{"compound": "BaSr2O3", "space_group": "Immm", "system": "Immm configuration", "method": "r2SCAN+D4", "cell volume per atom [Å^3/atom]": 18.4}
{"compound": "Mg5RhCu", "space_group": "P4/mmm", "method": "PET-OMAD-S (machine-learned potential)", "cell volume per atom [Å^3/atom]": 18.7}
{"compound": "ScTiPd6", "space_group": "P4/mmm", "system": "-2% biaxial strain in the (001) plane", "method": "DFT-r2SCAN", "cell volume per atom [Å^3/atom]": 15.0}
{"compound": "PbGe4SiN8", "space_group": "I-4", "system": "+1.6% uniaxial strain along [001]", "method": "DFT-HSE06", "cell volume per atom [Å^3/atom]": 11.8}
{"compound": "Fe2Co5Zn", "space_group": "I4/mmm", "method": "DFT-PBEsol", "cell volume per atom [Å^3/atom]": 11.0}
{"compound": "Mo4AlGeC2", "space_group": "P-6m2", "system": "biaxial ε∥ = +2.4%, (10-10) plane", "method": "DFT-HSE06", "cell volume per atom [Å^3/atom]": 13.5}
{"compound": "Ru2NiAl2", "space_group": "I4mm", "method": "DFT-r2SCAN", "cell volume per atom [Å^3/atom]": 12.8}
{"compound": "BaCu2Ga5", "space_group": "Immm", "method": "DFT-r2SCAN", "cell volume per atom [Å^3/atom]": 18.7}